SrCaAlGeO6 (F-43m); r2SCAN+rVV10; transport spin polarisation Pt (negative for minority spin) 0.00 %; Fermi velocity (RMS average) 2.45 10⁵ m/s; minimum plasma frequency over all directions 2.47 eV; bulk resistivity times mean free path, ρ0λ 19.9 10⁻¹⁶ Ω m²; (ρλ)_min (best transport axis) 19.9 10⁻¹⁶ Ω m²; ρλ along the worst axis 19.9 10⁻¹⁶ Ω m²
Ta3WNi4B4 (Pmn21); r2SCAN; modulus of rigidity 186 GPa; E 462 GPa
SrSnN₂ (#166), carriers: electrons; a thermal average over PBEsol's bands (fitted to HSE06's); m*_cond (electrons, HSE06 bands) 0.186 mₑ
neptunium dodecaboride (NpB₁₂) (#225); Meep, on r2SCAN; wire-grid polarisation extinction ratio for 365 nm light 25.4 dB; transmittance of the wire-grid polariser at a wavelength of 365 nm 65 %
Sc₄TiN₅ (#87); r2SCAN; density 4.54 g/cm3; ΔE vs. competing phases 7 meV atom⁻¹; cohesive energy 6.60 eV/atom; density of states at the Fermi level 0.18 per eV per atom
Cs₅OsTa₄OF₂₉ (#1); r2SCAN+rVV10; density 5.21 g/cm3; ΔE vs. competing phases 8 meV atom⁻¹; cohesive energy 5.15 eV/atom
Ca5La3Cu8O16 (P4/mmm); r2SCAN; incompressibility 139 GPa
ordered Mg₀.₅Cd₀.₅Te (#115); r2SCAN+rVV10; heat of formation -0.77 eV/atom
LaPdBi (F-43m); r2SCAN; V/N 27.7 Å³ per atom
NaBiFeTaO6 (R3); r2SCAN+U; density 7.69 g/cm3; ΔE vs. competing phases 54 meV atom⁻¹
Mg₂AlVN₄ (#82); r2SCAN+rVV10; V/N 11.5 Å³ per atom
Ba₃Hf₃Si₂O₁₃ (#189); r2SCAN, averaged at 300 K, over all directions; ⟨mh*⟩ 8.41 mₑ
TiNbC₂ (#166), spin-orbit: if heavy; anisotropic Eliashberg theory in r2SCAN; anisotropic Eliashberg Tc (r2SCAN, with any spin-orbit correction) 5.4 K
MgTa₃N₄ (#164); r2SCAN; V/N 10.4 Å³ per atom
hafnium oxysulfide (HfOS) (#166); r2SCAN+rVV10; density 7.61 g/cm3; ΔE vs. competing phases 70 meV atom⁻¹; cohesive energy 6.99 eV/atom
K₃GaAl₈ (#119); r2SCAN; modulus of rigidity 22 GPa; E 56 GPa